{"compound": "zinc-blende AlSb", "system": "Hg at the Al position, sublattice concentration 1/27", "method": "r²SCAN", "lattice parameter a [Å]": 6.188, "mean dopant-site bond length (CN = 4) [Å]": 2.773, "change in cell volume per atom [%]": 0.489}
{"compound": "Zr2NbPd (110)", "space_group": "No. 123", "system": "t_film = 4.7 Å", "method": "r²SCAN", "surface energy per unit area [J/m^2]": 1.74}
{"compound": "NiCu", "system": "(001) film, about 12 Å thick, with Mn for the outermost Cu", "method": "PBEsol+DMFT", "largest paramagnetic-state d-shell local moment at long times [Bohr magnetons]": 3.900, "highest instantaneous on-site magnetic moment of the d electrons [Bohr magnetons]": 3.987}
{"compound": "HfTi2VN4", "space_group": "No. 99", "system": "Sn at the Ti position (site 1 of 2), sublattice concentration 1/8", "method": "MS-B86bl", "remark": "doubtful: it includes the strain energy of another functional's geometry", "energy of substitution [eV]": 5.52}